According to PBEsol, the NiAuSnSb (11-20) surface (P3m1) (6.2 Å film) has a work function of 4.66 eV.
According to r2SCAN, a Cd_{Al} center in CsAlSe2 (Ama2) (1 in 8) has a net spin moment of the cell of 0.997 μB and a largest spin moment on one atom of 0.083 μB.
According to HISS, Ca3Co4Si4 (I-42m) has a density of states within about 0.4 eV of the Fermi level of 0.401 states/eV per atom.
According to HSE06, the Sc2PdAg (1 1 0) surface (Fm-3m) (4.7 Å film) (remark: doubtful: it includes the strain energy of another functional's geometry) has a surface energy of 1.15 J/m².
According to SCAN, the In2SbBi (1 1 0) surface (I-42d) (4.7 Å film) has a calculated smallest direct gap of 1.253 eV.
According to HSE06, a neutral Hf_{Sc} center in ScHfZr2N4 (P2/m) (32-atom cell, from the pure elements) (remark: doubtful: it includes the strain energy of another functional's geometry) has a formation energy of 0.76 eV.
According to PBEsol, the TiPt8 (1 0 0) surface (I4/mmm) (4.1 Å film) has a work function of 5.41 eV.
According to HSE03, the Pb2SSe (1 0 0) surface (P4/nmm) (13.0 Å film) has an ionization potential of 4.77 eV.
At the PBEsol level, the Mg3Bi2 (0001) surface (R-3c) (14.3 Å film) shows a surface energy of 0.39 J/m².
According to vdW-DF3-opt2, TiMo3S5Se3 (Cm) has a density of states within about 0.4 eV of the Fermi level of 0.331 states/eV per atom.
According to r2SCAN+rVV10, a neutral Vac_{Au} center in V2Co2Au (P4/mbm) (30-atom cell, from the pure elements) (remark: doubtful: it includes the strain energy of another functional's geometry) has a formation energy of 2.21 eV.
As measured, bulk YSe (Fm-3m) has a band gap of 0 eV (a metal, no gap). According to PBEsol, the rock-salt YSe (0 0 1) surface (Fm-3m) (5.7 Å film) has a calculated band gap of 0.00 eV.
According to evGW0@r2SCAN, InGa4AlP4Sb2 (Cm) has a calculated band gap of 0.82 eV.
According to HISS, Nb2MoCo (Fm-3m) has a calculated band gap of 0.00 eV.
At the PBEsol level, a neutral V_{Ca} center in CaLa3Te4 (Cmmm) (32-atom cell, from the pure elements) shows a formation energy of 1.75 eV.
According to PET-OMat-S (machine-learned potential), Zn substituting for Ni in SrVNiAs2 (I-4m2) (1 in 5) has a substitution energy of 0.73 eV.
According to SG4, Zr6CN (P-31c) has a density of states within about 0.4 eV of the Fermi level of 0.900 states/eV per atom.
At the HSE06 level, PtNi2Sn4 (R-3m) (remark: doubtful: it includes the strain energy of another functional's geometry) shows a formation energy of -0.38 eV per atom.
At the r2SCAN level, B5P2AsBi2 (P1) shows an elastic Debye temperature of 545.3 K.
At the r2SCAN+SOC level, the Hf5CN4 (1 0 0) surface (C2/m) (9.2 Å film) shows a work function of 4.00 eV.
According to r2SCAN, MoNi2Si3 (R3m) has a formation energy of -0.23 eV per atom.
According to r2SCAN, a neutral V_{S} center in LiTlSSe (I212121) (32-atom cell, from the pure elements) has a formation energy of 1.45 eV.
At the HSE06 level, Sn3Ge2SiN8 (R3m) shows a calculated widest gap near the Fermi level of 1.940 eV and a calculated gap between filled and empty levels of 1.940 eV.
As measured, ZnSnO3 (R3c) has a band gap of 3.4 eV. According to r2SCAN+D3(BJ)-ATM, LiNbO3-type ZnSnO3 (R3c) has a calculated widest gap near the Fermi level of 2.039 eV and a calculated gap between filled and empty levels of 2.039 eV.